compound & system & theory & remark & result \\
\hline
non-polar orthorhombic (Pbcn) Hf0.5Zr0.5O2 with W on 12.5% of the cation sites and compensating vacancies on 6.25% of the cation sites & stress-free, one quasi-random Zr14Hf12W4O64 cell & r2SCAN+rVV10 & - & effective CN of W 5.4; mean interatomic distance from W to its bonded neighbors 1.892 Å; effective CN of Hf 6.0; mean interatomic distance from Hf to its bonded neighbors 2.095 Å; effective CN of Zr 6.1; mean interatomic distance from Zr to its bonded neighbors 2.125 Å \\
(Ca, W)-codoped t-Hf$_{0.5}$Zr$_{0.5}$O$_2$ (P42/nmc) with dopants on 6.25% and 6.25% of cation sites, respectively & cell and ions relaxed to zero stress, single Hf$_{14}$Zr$_{14}$Ca$_2$W$_2$O$_{64}$ SQS cell & r2SCAN+rVV10 & the tetragonal cell is distorted, and is tetragonal only on average & effective CN of W 4.9; mean interatomic distance from W to its bonded neighbors 1.869 Å; effective CN of O 3.1; mean interatomic distance from O to its bonded neighbors 2.110 Å \\
tetragonal (P42/nmc) Hf0.5Zr0.5O2 with W on 6.25% of the cation sites and compensating vacancies on 3.12% of the cation sites & stress-free, one quasi-random Zr15Hf14W2O64 cell & r2SCAN+rVV10 & the tetragonal cell is distorted, and is tetragonal only on average & effective CN of W 5.0; mean interatomic distance from W to its bonded neighbors 1.868 Å; effective CN of Hf 6.6; mean interatomic distance from Hf to its bonded neighbors 2.129 Å; effective CN of Zr 6.5; mean interatomic distance from Zr to its bonded neighbors 2.138 Å \\